DFT results

r2SCAN meta-GGA predicts that TiMoPtAl3 (space group Amm2) has a lowest zone-center optical phonon frequency (negative if imaginary) of 122.3 cm-1.
r2SCAN+rVV10 gives MoNa<sub>2</sub>Br<sub>6</sub> (space group R-3, rhombohedral) (uniaxial [11-20] strain of -3%) a lowest zone-center optical phonon frequency (negative if imaginary) of 30.81 cm-1.
HSE06 hybrid DFT gives Pt<sub>2</sub>PdSrO<sub>6</sub> (space group Cmmm, orthorhombic) (under biaxial strain of +3% in the (100) plane) a lowest zone-center optical phonon frequency (negative if imaginary) of 110.3 cm-1.
r2SCAN meta-GGA gives Sr6STeSe4 (space group C2/m) a lowest zone-center optical phonon frequency (negative if imaginary) of 80.31 cm-1, a mean high-frequency relative permittivity of 4.751 and a directionally averaged long-wavelength refractive index of 2.180.
rVV10 gives LaH2I (space group P-3m1) (+5.4% shear strain between [11-20] and [0001]) a lowest zone-center optical phonon frequency (negative if imaginary) of 31.81 cm-1.
HSE12 gives TiWO<sub>4</sub> (space group Imm2, orthorhombic) a lowest zone-center optical phonon frequency (negative if imaginary) of 117.8 cm-1.
DFT (PBEsol) predicts that Li5NBr2 (space group Immm) has a lowest zone-center optical phonon frequency (negative if imaginary) of 80.71 cm-1, a lattice thermal conductivity (κ<sub>xx</sub> + κ<sub>yy</sub> + κ<sub>zz</sub>)/3 at 300 K of 2.307 W/(m·K) and a mean phonon thermal conductivity κ<sub>ph</sub> at 300 K, excluding phonon-isotope scattering of 2.325 W/(m·K).
r2SCAN meta-GGA predicts that hcp Ir (under biaxial strain of +2.4% in the (11-20) plane) has a lowest zone-center optical phonon frequency (negative if imaginary) of 108.5 cm-1.
MACE-MPA-0 (machine-learned potential) gives A15 W a lowest zone-center optical phonon frequency (negative if imaginary) of 71.06 cm-1.
DFT (PBEsol) gives CdSbP (space group C2) a lowest zone-center optical phonon frequency (negative if imaginary) of 45.27 cm-1.
r2SCAN meta-GGA gives CsBiSTe (space group R3m) a lowest zone-center optical phonon frequency (negative if imaginary) of 38.05 cm-1.
HSE06 hybrid DFT predicts that SnCa<sub>2</sub> (space group Fm-3m, cubic) (same cell size and shape as Ca<sub>2</sub>Ge) has a lowest zone-center optical phonon frequency (negative if imaginary) of 182.9 cm-1.